{"formula": "Lu2O2Se(11-20) slab", "sg": "P-3m1", "case": "5.6 Å film", "xc": "HSE12", "VBM depth below vacuum [eV]": 4.96}
{"formula": "SrZnO2", "sg": "P3121", "case": "(10-10) surface, 11.4 Å film", "xc": "r²SCAN", "VBM depth below vacuum [eV]": 4.51}
{"formula": "SScSe(100) slab", "sg": "P-1", "case": "3.7 Å film", "xc": "AM05", "VBM depth below vacuum [eV]": 5.01}
{"formula": "Sr2FeNbO6", "sg": "P21/c", "case": "(010) surface, 5.6 Å film", "xc": "r²SCAN", "remark": "not the ground state", "VBM depth below vacuum [eV]": 3.83}
{"formula": "CdNaO2Rb(001) slab", "sg": "C2/c", "case": "9.6 Å film", "xc": "PBEsol", "VBM depth below vacuum [eV]": 3.53}
{"formula": "KO3I", "sg": "P21/m", "case": "(010) surface, 12.7 Å film", "xc": "SCAN", "VBM depth below vacuum [eV]": 6.39}
{"formula": "ordered Mg0.25Zn0.75O(010) slab", "sg": "P2_1/m", "case": "6.0 Å film", "xc": "r2SCAN+D3(BJ)", "VBM depth below vacuum [eV]": 5.17}
{"formula": "Li2N2Ti(11-20) slab", "sg": "P-3m1", "case": "4.6 Å film", "xc": "HSE12s", "VBM depth below vacuum [eV]": 4.38}